DFT results

## ordinary Si–Si bond in the vicinity of the Si(001)/SiO₂ interface, 0.2 Å into the amorphous SiO2 from interface 2, total charge 0, reaction: Si-Si + H2 → Si-H + H-Si
r2SCAN+rVV10 results
remark: one path at one site in one model; a route with other bond changes is lower; not checked against measurements
barrier for the forward reaction: 2.36 eV
reverse barrier: 2.10 eV

## O vacancy near the amorphous SiO₂/amorphous InGaZnO₄ interface (model 2), 3.4 Å into the amorphous InGaZnO4 from interface 2, total charge +2, reaction: H in the O vacancy + H on a nearby anion → the vacancy + H2
HSE06 results
remark: one path at one site in one model; more than one step, with one saddle converged; not checked against measurements
barrier for the forward reaction: 1.75 eV

## undercoordinated C atom substituting for Si in the topmost layer and bonded only to three C near the boundary between SiO₂ and the polar faces of 4H-SiC (model 4), 0.9 Å into the 4H-SiC from interface 1, the Si face, (0001), of 4H-SiC against SiO2, total charge 0, reaction: C-H + H′2 → C-H′ + HH′
HISS results
remark: one path at one site in one model; the same calculation in HSE06 missed its lab check
barrier for the forward reaction: 4.60 eV
reverse barrier: 4.61 eV
energy of reaction (final minus initial state): 0.00 eV